Simulation summary

cubic antiperovskite Ca3GeO, nitrogen at the germanium position, optimal growth conditions for forming the defect | r2SCAN with HSE06 band edges | formation energy with Fermi level at valence band top (charge +1) 2.64 eV | formation energy with Fermi level at valence band top (charge 0) 2.94 eV | formation energy with Fermi level at valence band top (charge -1) 3.72 eV
PtP2O6 (space group Pmna), carbon at the oxygen position, 4g site at (0.25, 0.35, 0.25) | r2SCAN with HSE06 band edges (remark: further charges may be stable) | transition level above valence band (0/-1) 1.99 eV | transition level below conduction band (0/-1) 2.40 eV | transition level above valence band (-1/-2) 3.59 eV | transition level below conduction band (-1/-2) 0.80 eV
4H-SiC, gallium at the silicon position | r2SCAN | transition level above valence band (0/-1) 0.11 eV; vs observed: SiC (4H, P63mc): defect level above the valence band 290 meV (for Ga, acceptor, Hall effect)
GaMo4Te4Se4 (space group F-43m), neutral Ga vacancy, Ga-rich | r2SCAN | unrelaxed formation energy 2.05 eV | change of net moment -3 μB